Calculated properties

compound & space group & functional & electronic permittivity & ionic permittivity & refractive index & birefringence & reflectance below the gap & electronic polarisability [Å³ per formula unit] \\
\hline
DySI & Pmmn, no. 59 & r2SCAN and r2SCAN+rVV10 & 4.60 & 4.56 & 2.14 & 0.223 & 0.132 & 13.2 \\